Calculated properties

Formula, Symmetry, Case, Functional, Result
K₃NpSn₂S₆, C2/m, 119Sn Mössbauer spectrum, r²SCAN+rVV10, isomer shift against CaSnO3 or SnO2 (Sn) 3.40 mm/s; quadrupole splitting (Sn) 0.01 mm/s; field gradient Vzz (Sn) -0.128 ×10²¹ V/m²; field gradient's asymmetry (Sn) 0.78
Ba₂CoN₂, C2/m, -, r²SCAN shifted to the HSE06 gap, refractive index at 589 nm (along b) 2.35; refractive index at 589 nm (nearly perpendicular to the ab plane) 2.77; refractive index at 589 nm (at 6° from a) 3.12
NbCuGa₂, P4/mmm, -, r2SCAN meta-GGA, absorption of a small sphere in water (400 to 700 nm) 11 μm²/μm³; absorption of a small sphere in water (700 to 1350 nm) 7.5 μm²/μm³
Pb₆As₂PI₃, C2/m, -, r²SCAN+rVV10, plasma frequency 0.66 eV; rms Fermi velocity 4.22 ×10⁵ m/s; resistivity times mean free path 510 ×10⁻¹⁶ Ω m²; lowest plasma frequency 0.51 eV; highest plasma frequency 0.72 eV; resistivity times mean free path along best axis 441 ×10⁻¹⁶ Ω m²